Computed values

[rev-vdW-DF2] MnP-type RuP (remark: has imaginary modes): shortest P-P distance = 2.770 Å, shortest P-Ru distance = 2.354 Å, shortest Ru-Ru distance = 2.826 Å
[rev-vdW-DF2] beta-RuP4: shortest P-P distance = 2.173 Å, shortest P-Ru distance = 2.329 Å